DFT results

Crystal; Symmetry; Method; Effective hole mass parallel to a [m_0]; m_h* along b [m_0]; c-axis hole effective mass [m_0]
Rb2Mo2O7; Ama2; r²SCAN; 5.7; 39; 44